Computed values

- [Mg(OH)(H₂O)₅]+ (solvent: water), singlet octahedral complex: ωB97M-V/SMD//B3LYP-D4 with 12 explicit outer waters mean total intrinsic atomic orbital charge on the outer waters 0.17 e
- C₆H₁₄NO₄⁺ cation in water, singlet, protonated at alcohol O ×2, amine N and carboxyl O; ligand, in any protonation state: bicinate: ωB97M-V/SMD//B3LYP-D4 with 12 explicit outer waters mean total intrinsic atomic orbital charge on the outer waters 0.11 e
- [Ru(OH)₂(H₂O)₄]+ (solvent: water), geometry: octahedral, multiplicity: 2: ωB97M-V/SMD//B3LYP-D4 with 12 explicit outer waters mean total intrinsic atomic orbital charge on the outer waters 0.27 e
- aqueous-phase HSO₄⁻, singlet, protonated at sulfuryl O; ligand, in any protonation state: sulfate: ωB97M-V/SMD//B3LYP-D4 with 12 explicit outer waters mean total intrinsic atomic orbital charge on the outer waters -0.11 e
- aqueous C3H12N2²⁺, singlet, protonated at amine N ×2; ligand, in any protonation state: 1,3-diaminopropane: ωB97M-V/SMD//B3LYP-D4 with 12 explicit outer waters (remark: a structure keeps a stray imaginary mode) mean total intrinsic atomic orbital charge on the outer waters 0.32 e
- aqueous [WO(OH)3(H2O)2], octahedral, doublet: ωB97M-V/SMD//B3LYP-D4 with 12 explicit outer waters mean total intrinsic atomic orbital charge on the outer waters 0.08 e
- C₃H₈NO₃⁺ cation in water, singlet, protonated at alcohol O, amine N and carboxyl O; ligand, in any protonation state: L-serinate: ωB97M-V/SMD//B3LYP-D4 with 12 explicit outer waters mean total intrinsic atomic orbital charge on the outer waters 0.29 e
- aqueous species Ta(OH)₃(H₂O)₃²⁺, singlet octahedral complex: ωB97M-V/SMD//B3LYP-D4 with 12 explicit outer waters mean total intrinsic atomic orbital charge on the outer waters 0.80 e
- [Al(OH)₃(H₂O)₂]⁰(aq), trigonal-bipyramidal geometry, singlet state: ωB97M-V/SMD//B3LYP-D4 with 12 explicit outer waters mean total intrinsic atomic orbital charge on the outer waters 0.01 e
- aqueous-phase NO₃⁻, singlet; ligand, in any protonation state: nitrate: ωB97M-V/SMD//B3LYP-D4 with 12 explicit outer waters mean total intrinsic atomic orbital charge on the outer waters -0.23 e
- aqueous [Ag(OH)2]⁻, linear, singlet: ωB97M-V/SMD//B3LYP-D4 with 12 explicit outer waters mean total intrinsic atomic orbital charge on the outer waters -0.43 e
- aqueous [La(H2O)9]³⁺, tricapped trigonal prismatic, singlet: ωB97M-V/SMD//B3LYP-D4 with 12 explicit outer waters mean total intrinsic atomic orbital charge on the outer waters 0.69 e